## freestanding HfO2 membrane with (112) faces and 8 cation layers, derived from the tetragonal P42/nmc polymorph, 3 oxygen per 36 Å² of each face exchanged for 2 fluorine apiece, indices for lattice parameters 3.6, 3.6 and 5.2 Å
PBEsol on r2SCAN+rVV10 geometries results
remark: not checked against measurements; the film left that phase as it relaxed, and what it became depends on the search
excess energy per surface area (mean of both faces, relative to the crystal and free HF and H2O at 0 K): -1.103 J/m²
energy relative to the bulk monoclinic (P21/c) phase and free HF and H2O at 0 K: -178.1 meV per cation
energy change from the bare film (per O replaced by 2 F, taking up HF and giving off H2O, negative if favorable): -2.123 eV
magnitude of the difference between its faces' vacuum levels: 0.01 eV

## freestanding ZrO2 membrane with (101) faces and 2 cation layers, derived from the tetragonal P42/nmc polymorph, 4 oxygen per 45 Å² of each face exchanged for 2 fluorine apiece, indices for lattice parameters 3.6, 3.6 and 5.2 Å
LDA on r2SCAN+rVV10 geometries results
remark: not checked against measurements; the film left that phase as it relaxed, and what it became depends on the search; the phase may yet survive in DFT
excess energy per surface area (mean of both faces, relative to the crystal and free HF and H2O at 0 K): -1.242 J/m²
energy relative to the bulk monoclinic (P21/c) phase and free HF and H2O at 0 K: -826.8 meV per cation
energy change from the bare film (per O replaced by 2 F, taking up HF and giving off H2O, negative if favorable): -1.848 eV
magnitude of the difference between its faces' vacuum levels: 0.00 eV